DFT results

crystal & space group & method & remark & B$_{0}$ [GPa] \\
\hline
strontium carbide SrC$_{6}$ & R$\bar{3}$m & LDA & - & 153 \\
CdIn$_{2}$S$_{2}$Se$_{2}$ & C2 & PET-OMAD-S (machine-learned potential) & - & 28 \\
Ca$_{2}$Cu$_{2}$Sn intermetallic & Cmmm & PET-OMat-S (machine-learned potential) & doubtful: it relaxed to a cell whose proportions differ from the given one's by over 8% & 47 \\
Cd2HgZnTe4 & Pmm2 & PET-OMAD-S (machine-learned potential) & - & 42 \\
strontium beryllium phosphide SrBe$_{2}$P$_{2}$ & P$\bar{3}$m1 & PBEsol & - & 80 \\
Cd$_{4}$Al intermetallic & Immm & PET-OMAD-S (machine-learned potential) & - & 56 \\
Pt3S2Se4 & P3m1 & r2SCAN+rVV10 & - & 46 \\
cesium rubidium bromide Cs$_{2}$RbBr$_{3}$ & P$\bar{3}$m1 & MACE-MPA-0 (machine-learned potential) & - & 11 \\
Zn$_{6}$GeO$_{8}$ & Fm$\bar{3}$m & MACE-MPA-0 (machine-learned potential) & - & 150 \\
TiPt$_{2}$Ag intermetallic & I4/mmm & PET-OMat-S (machine-learned potential) & - & 196 \\
In$_{4}$As$_{3}$Bi & P$\bar{4}$3m & PBEsol & - & 49 \\
Hf4Sb3AsBi4 & I4mm & PET-OMat-S (machine-learned potential) & - & 82 \\
LaNiCuGa intermetallic & R3m & HSE03 & - & 80 \\
Cd$_{2}$La$_{2}$Sb$_{2}$N & I4/mmm & HSE06 & - & 58 \\
Ga2Al2N3P & P3m1 & HSE06 & - & 157 \\
Zr3InC & Pm-3m & PBEsol & - & 144 \\
Y$_{6}$AsPSe$_{4}$ & C2/m & PBEsol & - & 86 \\
scandium indium nitride ScInN$_{2}$ & I4$_{1}$/amd & PET-MAD-S 1.6 (machine-learned potential) & - & 194 \\
aluminum scandium indium nitride AlScIn$_{2}$N$_{4}$ & Cm & PBEsol & - & 198 \\
scandium rhodium copper boride Sc$_{2}$Rh$_{4}$Cu$_{2}$B & I4/mmm & SevenNet-0 (machine-learned potential) & - & 156 \\
YHfPt$_{4}$Ga$_{2}$ intermetallic & P$\bar{6}$m2 & PET-OMat-S (machine-learned potential) & - & 147 \\
Hf$_{2}$Ti$_{2}$CN & Cmmm & PBEsol & - & 200 \\
Bi$_{2}$OSe$_{2}$ & Cmc2$_{1}$ & SevenNet-l3i5 (machine-learned potential) & - & 24 \\
MgSc2Ti & P4/mmm & HSE06 & - & 61 \\
LaLuCu$_{2}$O$_{2}$Te$_{2}$ & P4mm & HSE06 & - & 75 \\
Rh$_{4}$SiP & R$\bar{3}$m & PBEsol & - & 241 \\
CdZn7S7Se & P3m1 & PBEsol & - & 74 \\
W$_{2}$TiAl intermetallic & P4$_{2}$/mmc & PBEsol & - & 215 \\
Li2YLuSeS3 & Pm & PET-OMat-S+D3(BJ) (machine-learned potential) & - & 55 \\
TaRh intermetallic & P4/mmm & PBEsol & - & 262 \\
calcium tin antimonide CaSn$_{2}$Sb & P4/mmm & PET-OMat-S (machine-learned potential) & - & 43 \\
Y$_{2}$Ni$_{2}$Cu intermetallic & Immm & PBEsol & - & 103 \\